Computed values

| crystal | space group | functional | electronic density of states near the Fermi level (within about 0.2 eV) [states/eV per atom] |
|---|---|---|---|
| trigonal Mo4W3Nb2 | P-3m1 | HISS+SOC | 0.275 |